First-principles data

formula  case  method  remark  E_bind w.r.t. interstitial H lying 5.5 Å into the Si (εF = E_CBM of Si, positive if exothermic) [eV]
vacancy on the Si site with added H near the Si4O5N2/Si(001) interface  distance from interface 1 into the Si: 3.4 Å  r2SCAN  one site in one model; a nearby site is lower; a lower state of another sort isn't counted; not checked against measurements  2.31